At the HISS level, a Si vacancy with added H near the interface of nitrided SiO2 on 4H-SiC(11-20) (2.2 Å from interface 1, 4H-SiC side) (remark: one site in one model; a broken-symmetry spin state; the same calculation in HSE06 missed its lab check) shows a transition level above valence band of 4H-SiC (0/-1) of 1.90 eV.